Calculated properties

[HSE06+D3(BJ)] In2SSeTe (space group Cm, no. 8) (remark: doubtful: it includes the strain energy of another functional's geometry): formation energy per atom = -0.48 eV atom⁻¹
[r2SCAN] FePt2Ti (space group P4/mmm, no. 123), substitutional ruthenium impurity at the iron site (RuFe), site fraction 1/8 (remark: doubtful): density of states within about 0.4 eV of the Fermi energy = 0.429 states/eV per atom, spin polarization near EF = -65.44 %, total magnetization of the cell = 15.05 Bohr magnetons, largest local magnetic moment (spin contribution) = 2.932 Bohr magnetons
[PBEsol] GeRu4Si3 (110) (space group P4/mmm, no. 123), 10.4 Å thin film: E_surf = 1.80 J m⁻²
[r2SCAN] As3Sc4Se (space group Pm-3m, no. 221), neutral native selenium interstitial (Se_i), 32-site supercell, all Δμ = 0 relative to the elemental phases: ΔEf = 3.95 eV
[EV93] Ag2Pd3Pt (001) (space group P21/m, no. 11), 8.4 Å thin film: density of states within about 0.2 eV of the Fermi energy = 1.109 states/eV per atom
[PET-OMat-S (machine-learned potential)] Mg3HgTe3Se (space group R3m): formation energy per atom = -0.76 eV atom⁻¹
[HISS] Cu2Ga3Sc3 (space group Cmcm, no. 63): density of states within about 0.4 eV of the Fermi energy = 0.372 states/eV per atom
[HSE12] Au5MgSr (100) (space group I-4m2, no. 119), 3.6 Å thin film (remark: doubtful: it includes the strain energy of another functional's geometry): E_surf = 0.95 J m⁻²